Simulation summary

Formula  Space group  Case  experiment  Method  Remark  Result
Lu2WO6  P2/c  (013) surface  -  r²SCAN  -  specific surface energy 1.02 J/m^2
Ga₃CuHf₂ (010) surface  No. 8  -  -  r²SCAN  -  work function φ 4.44 eV
InS  No. 58  -  formation enthalpy = -138.1 kJ/mol (298.15 K)  HSE06  -  enthalpy of formation -0.62 eV/atom
Ca₂K₂Si₂O₇  No. 162  -  -  r²SCAN  -  magnetization M 0.00 μB/atom
Pd₆MgU (001) surface  No. 123  -  -  r²SCAN  -  specific surface energy 1.44 J/m^2
Na8Li16In48N  C2/m  no spin  -  r²SCAN  -  mean atomic volume 23.9 Å3/atom
BeZnSi2P4  C2  -  -  r²SCAN  -  density 2.97 g/cm3; cohesive energy of the solid 3.94 eV/atom
Sn₃AgK  No. 107  -  -  r²SCAN  -  density 5.81 g/cm3; decomposition energy (negative if stable) 11 meV per atom; cohesive energy of the solid 2.84 eV/atom; total density of states (TDOS) at E_F 0.35 per eV per atom
MgTlF₃  No. 221  -  -  HSE06  -  calculated band-gap energy 5.28 eV
TiZrPb₂O₆  No. 107  V_Ti defect  -  the study of a defect in HSE06 (with r2SCAN's lattice and size correction)  -  HSE06 donor charge transition level below the conduction band minimum 2.88 eV; defect acceptor charge transition level (CTL) relative to E_V from the HSE06 hybrid functional 0.67 eV; HSE06 energy separation between the deepest defect level and the nearest band edge 0.67 eV
Rh16W7TeO48  Fmmm  (010) surface  -  r²SCAN  -  specific surface energy 1.26 J/m^2
NdHfSbO6  P312  -  -  r²SCAN  -  electronic contribution to the dielectric constant 3.82; lowest optical phonon frequency at Γ 96 cm⁻¹; highest zone-centre vibrational frequency including the LO shift 689 cm⁻¹
hexagonal perovskite Ru₂MgBa₃O₉ (202̄1) surface  -  -  -  r²SCAN  may be polar  specific surface energy 1.16 J/m^2
antiperovskite BiCa₃N (211) surface  No. 221  -  -  r2SCAN+rVV10  -  specific surface energy 1.16 J/m^2
SnPdZr (110) surface  No. 216  -  -  r²SCAN  -  specific surface energy 1.83 J/m^2
Ga₂Cu₂Te₃Se  No. 5  -  -  r2SCAN+rVV10  -  mean atomic volume 25.5 Å3/atom
CoMn₃B₄  No. 6  -  -  r²SCAN  -  maximum on-site magnetic moment 2.28 Bohr magnetons; J_s 1.20 T; magnitude of the spin polarization at the Fermi level 31 %; magnetic energy difference ΔE = E_other − E_FM (lowest-energy other order) 52 meV per magnetic atom
LaPO  No. 63  -  -  r²SCAN  -  density 5.41 g/cm3; decomposition energy (negative if stable) 17 meV per atom; cohesive energy of the solid 5.93 eV/atom; total density of states (TDOS) at E_F 0.17 per eV per atom
InRhSb  No. 64  -  -  r2SCAN+rVV10  -  density 9.23 g/cm3; decomposition energy (negative if stable) 77 meV per atom; cohesive energy of the solid 4.15 eV/atom; total density of states (TDOS) at E_F 0.38 per eV per atom
SnSc₂S  No. 166  -  -  r2SCAN+rVV10  -  bulk modulus B_0 88 GPa
Zr15TaO32  P1  -  -  r²SCAN  -  bulk modulus B_0 204 GPa
Ho2O2Te  I4/mmm  (100) surface  -  HSE06, as a correction to r2SCAN+rVV10  4f levels left out  ionization energy (HSE06) 4.29 eV; E_vac − E_C (HSE06) 2.66 eV
MoSi2-type Zr2Pd  I4/mmm  (110) surface  -  r²SCAN  -  specific surface energy 1.84 J/m^2
Ba₃In₂P₄O₁₆  No. 14  -  -  HSE06  -  enthalpy of formation -2.62 eV/atom